Mn2Nb Laves phase, neutral vacancy on the Nb sublattice (V(Nb)), 36-atom simulation cell, Nb-rich chemical potentials
functional: SCAN
remark: doubtful: it includes the strain energy of another functional's geometry
defect formation energy: 2.91 eV

monoclinic AuSbOS (space group P21, no. 4), neutral vacancy on the S sublattice (V(S)) (3-fold site), 32-atom supercell, elemental reference states
functional: LAK
remark: doubtful: it includes the strain energy of another functional's geometry
defect formation energy: 0.84 eV

tetragonal Ti2LaBa2O7 (space group I4/mmm, no. 139), neutral vacancy on the O sublattice (V(O)) (site 2 of 3), 24-atom supercell, elemental reference states
functional: MACE-MPA-0 (machine-learned potential)
defect formation energy: 6.41 eV

monoclinic GaIn5P3As3 (space group Cm, no. 8), neutral vacancy on the In sublattice (V(In)) (site 3 of 5), 36-atom supercell, elemental reference states
functional: GGA-PBEsol
defect formation energy: 3.65 eV

Y4C2Te (space group P21/m), neutral Te vacancy, 28-atom cell, from the pure elements
functional: HSE06
remark: doubtful: it includes the strain energy of another functional's geometry
defect formation energy: 4.02 eV

tetragonal Ga2PBi (space group I-42d, no. 122), neutral vacancy on the Bi sublattice (V(Bi)), 32-atom supercell, elemental reference states
functional: PET-MAD-S 1.6+D3(BJ) (machine-learned potential)
defect formation energy: 2.69 eV

Hf5TiC3N3 (space group P3m1), neutral N vacancy (site 3 of 3), 36-atom cell, from the pure elements
functional: r²SCAN+rVV10+SOC
remark: doubtful: it includes the strain energy of another functional's geometry
defect formation energy: 3.69 eV

tetragonal Al4Ga3InCa2 (space group P-4m2, no. 115), neutral Al-on-Ga antisite (Al(Ga)) (4-fold site), 40-atom supercell, elemental reference states
functional: PET-OMat-S (machine-learned potential)
defect formation energy: 0.18 eV

tetragonal Al2CuRh3 (space group P4/mmm, no. 123), neutral Cu-on-Rh antisite (Cu(Rh)) (8-fold site), 24-atom supercell, elemental reference states
functional: PET-MAD-S 1.6 (machine-learned potential)
defect formation energy: 0.60 eV

rhombohedral LaSrPSe (space group R3m, no. 160), neutral La-on-Sr antisite (La(Sr)), 28-atom supercell, elemental reference states
functional: MACE-MPA-0 (machine-learned potential)
defect formation energy: -0.45 eV

orthorhombic PdPtSi (space group Pnma, no. 62), neutral vacancy on the Si sublattice (V(Si)), 24-atom supercell, elemental reference states
functional: PET-OMAD-S (machine-learned potential)
defect formation energy: 2.55 eV

rhombohedral ordered In0.5Al0.5Se (space group R3m, no. 160), neutral vacancy on the Se sublattice (V(Se)) (site 2 of 2), 28-atom supercell, elemental reference states
functional: GGA-PBEsol
defect formation energy: 2.22 eV

cubic RhSrKH6 (space group F-43m, no. 216), neutral native H interstitial (H(i)), 36-atom supercell, elemental reference states
functional: r²SCAN
defect formation energy: 1.46 eV

hexagonal GaNb2N (space group P63/mmc, no. 194), neutral Nb-on-Ga antisite (Nb(Ga)), 32-atom supercell, elemental reference states
functional: SevenNet-l3i5 (machine-learned potential)
defect formation energy: 1.15 eV

monoclinic ordered Ga0.4Al0.6As (space group C2, no. 5), neutral vacancy on the Al sublattice (V(Al)) (site 2 of 2), 40-atom supercell, elemental reference states
functional: r²SCAN+D3(BJ)-ATM
remark: doubtful: it includes the strain energy of another functional's geometry
defect formation energy: 4.54 eV

tetragonal NbK2FrO4 (space group I-42m, no. 121), neutral native Fr interstitial (Fr(i)), 32-atom supercell, elemental reference states
functional: r²SCAN+rVV10
defect formation energy: 3.31 eV

monoclinic SnHf3Se8 (space group P2/m, no. 10), neutral Sn-on-Se antisite (Sn(Se)) (site 2 of 3), 24-atom supercell, elemental reference states
functional: rVV10
defect formation energy: 0.90 eV

monoclinic Ta3Hf2Ge4 (space group P21/c, no. 14), neutral Ge-on-Ta antisite (Ge(Ta)) (14-fold site), 36-atom supercell, elemental reference states
functional: LDA
remark: doubtful: it includes the strain energy of another functional's geometry
defect formation energy: 3.51 eV

trigonal Cd3STe2 (space group P3m1, no. 156), neutral vacancy on the Cd sublattice (V(Cd)) (site 4 of 6), 48-atom supercell, elemental reference states
functional: MACE-MPA-0 (machine-learned potential)
defect formation energy: 1.59 eV

Ca3Y (space group P4/nmm), neutral Ca vacancy (site 2 of 3), 32-atom cell, Ca-rich
functional: LDA
defect formation energy: 1.45 eV

PdCu4Sb (space group F-43m), neutral N interstitial, 24-atom cell, from the pure elements
functional: HSE06
remark: doubtful: it includes the strain energy of another functional's geometry
defect formation energy: 2.39 eV

Rb2KAg3Sb2 (space group R-3m), neutral K-on-Ag antisite, 32-atom cell, from the pure elements
functional: GGA-PBEsol
defect formation energy: 0.45 eV

La4Sb3O4 (space group C2), neutral La vacancy (site 3 of 3), 33-atom cell, from the pure elements
functional: MACE-MPA-0 (machine-learned potential)
remark: doubtful
defect formation energy: 5.54 eV

tetragonal Al2Ga3In3P8 (space group P-4, no. 81), neutral P-on-Ga antisite (P(Ga)) (site 2 of 2), 32-atom supercell, elemental reference states
functional: MACE-MPA-0 (machine-learned potential)
defect formation energy: 2.13 eV